Simulation summary

Crystal & Case & Method & Remark & Result \\
\hline
amorphous HfO$_{2}$ surface bearing 6.7 OH groups per nm² & reaction O-H* + HfCl4 → O-HfCl3* + HCl at a full inhibitor layer of CF3C2H4SH (bound by CF3C2H4SH + OH* → C3H4SF3* + H2O; 3.3 per nm²), 10 Pa gas pressure, 1.19 nm² cell & transition-state theory on r²SCAN+rVV10 & not checked against measurements; an unconfirmed saddle; one patch of a glass that a learned potential made; with estimated vibrations & log10 of the prefactor of the reaction from the adsorbed state in s⁻¹ at 250 °C 13.1; log10 of the surface reaction rate constant relative to the adsorbed state, k in s⁻¹, T = 250 °C 8.0; log10(k$_{rev}$/s⁻¹) at 250 °C 10.3; log10 of the reactive uptake coefficient at 250 °C 0.0 \\
W(110)-(2×1)-O (0.5 ML, threefold hollow sites) & reaction C4H9S* → C4H9* + S* at a full inhibitor layer of butanethiol (bound by BuSH → C4H9S* + ½ H2; 5.3 per nm²), 1.70 nm² periodic slab model & optB88-vdW//r²SCAN+rVV10 & r2SCAN+rVV10 missed its lab check on layers' densities and losses & activation energy (E$_{act}$) 0.92 eV \\
dried a-SiO$_{2}$ with strained, exposed Si sites and 1.4 free OH/nm² & reaction [C4H9S]* + Ru(EtCp)2 → EtCp* + [C4H9S]Ru(EtCp) (Ru(EtCp)2 = bis(ethylcyclopentadienyl)ruthenium) at a full inhibitor layer of butanethiol (bound by BuSH → C4H9S* + H*; 0.7 per nm²), 10 Pa gas pressure, 1.45 nm² cell & transition-state theory on HSE06-D3(BJ)//r²SCAN+rVV10 & not checked against measurements; from a constrained structure, not a true saddle; one patch of a glass that a learned potential made; the slab has a lower form; with estimated vibrations & log10(r$_{net}$ / s⁻¹) per site at 150 °C, competing reactions neglected -31.7; log10(r$_{net}$ / s⁻¹) per site at 250 °C, competing reactions neglected -26.3; log10(r$_{net}$ / s⁻¹) per site at 350 °C, competing reactions neglected -22.6 \\
bare TiN(100) & tricarbonyl(trimethylenemethane)ruthenium adsorbed on a full inhibitor layer of pentanenitrile (bound by BuCN → C5H8N* + ½ H2; 2.8 per nm²), 1.78 nm² cell & transition-state theory on optB88-vdW//r²SCAN+rVV10 & not checked against measurements; its electronic state is in doubt; with estimated vibrations & Arrhenius parameter E$_{a}$ of molecular desorption at 250 °C 1.01 eV; base-10 logarithm of the rate constant for desorption of the intact molecule in s⁻¹ at 150 °C 7.2; base-10 logarithm of the rate constant for desorption of the intact molecule in s⁻¹ at 250 °C 9.6; base-10 logarithm of the rate constant for desorption of the intact molecule in s⁻¹ at 350 °C 11.1 \\
bare Cu(111) & reaction [C5H7O2]* + HfCp(OMe)3 → OMe* + [C5H7O2]Hf(C5H5)(OMe)2* (HfCp(OMe)3 = (cyclopentadienyl)trimethoxohafnium) at a full inhibitor layer of acetylacetone (enol) (bound by Hacac → C5H7O2* + ½ H2; 2.7 per nm²), 1.48 nm² cell, gas at 10 Pa & transition-state theory on rev-vdW-DF2//r²SCAN+rVV10 & not checked against measurements; a higher saddle may lie on the way; an unconfirmed saddle; with estimated vibrations & Arrhenius parameter E$_{a}$ for the rate constant from the adsorbed state at 250 °C 0.89 eV; log10 of the surface reaction rate constant relative to the adsorbed state, k in s⁻¹, T = 250 °C 1.9; log10(forward TOF / s⁻¹) at 250 °C, without the back reaction -9.0 \\
Ru(0001), with a quarter layer of O in hcp hollows (2×2) & reaction MoO2Cl2 → MoO2Cl* + Cl* at a full inhibitor layer of butanethiol (bound by BuSH → C4H9S* + ½ H2; 5.7 per nm²), 1.76 nm² cell, gas at 10 Pa & transition-state theory on r²SCAN+rVV10 & not checked against measurements; from a constrained structure, not a true saddle; the inhibitors move aside, over an unknown barrier; the product can fall back, so it assumes a further step that takes 1 s; the top may be a constrained point on the way into the layer; with estimated vibrations & log10(r$_{net}$ / s⁻¹) per site at 250 °C, competing reactions neglected -18.0; log10(r$_{net}$ / s⁻¹) per site at 400 °C, competing reactions neglected -17.0; log10(r$_{net}$ / s⁻¹) per site at 550 °C, competing reactions neglected -16.3 \\